[r²SCAN] BePt5Si2 (space group P4/nmm, No. 129), (103) surface: surface energy = 1.46 J/m²
[r²SCAN] Ga6WTa9C2 (space group P312, No. 149), (11-20) surface: surface energy = 2.44 J/m²
[r²SCAN] GaAuMg (space group Pnma, No. 62), (100) surface: surface energy = 0.85 J/m²
[r²SCAN] GeB2As4O11 (space group C2), (301) surface (remark: perhaps lowered by a distortion): surface energy = 0.39 J/m²
[r²SCAN] Rh2Co4O9 (space group P-3c1, No. 165), (10-14) surface, non-spin-polarized: surface energy = 2.22 J/m²
[r²SCAN] AlAgSeS (space group Cc, No. 9), (11-1) surface: surface energy = 0.47 J/m²
[r²SCAN] CoFe2 (space group I4/mmm, No. 139), (116) surface: surface energy = 2.88 J/m²
[r2SCAN+rVV10] Sn2TlBr5 (space group I4/mcm, No. 140), (100) surface: surface energy = 0.26 J/m²
[r2SCAN+rVV10] Pt2PdTe3 (space group P63/mmc, No. 194), (10-13) surface: surface energy = 0.60 J/m²
[r2SCAN+rVV10] Cs2Ge2Te5 (space group C2/c), (11-1) surface: surface energy = 0.22 J/m²
[r2SCAN+rVV10] GaMgSbSe (space group Pmn21, No. 31), (122) surface: surface energy = 0.63 J/m²
[r2SCAN+rVV10] Sn23Hg4 (space group I-43m, No. 217), (111) surface (remark: may be polar): surface energy = 0.71 J/m²
[r²SCAN] WNb3 (space group Immm, No. 71), (011) surface: surface energy = 2.70 J/m²
[r²SCAN] anatase hafnium oxide (space group I41/amd, No. 141), (101) surface: surface energy = 1.08 J/m²
[r²SCAN] zinc gallate (ZnGa2O4) (space group R-3, No. 148), (11-20) surface: surface energy = 1.18 J/m²
[r2SCAN+rVV10] InGaSe2 (space group P-6m2), (10-13) surface: surface energy = 0.62 J/m²